Computed values

magnesium iron phosphide MgFe6P4 in P-6m2 by TM → average DOS within approximately ±0.4 eV of the Fermi level 0.930 states/eV per atom
K2LiAlH6 in Fm-3m, Na substituting for K, 1 in 8 by r2SCAN → ΔE_sub 0.39 eV